DFT results

Formula & Space group & Functional & Bulk modulus B$_{0}$ [GPa] \\
\hline
HgIn$_{2}$O$_{4}$ & Fd-3m & MACE-MPA-0 (machine-learned potential) & 109 \\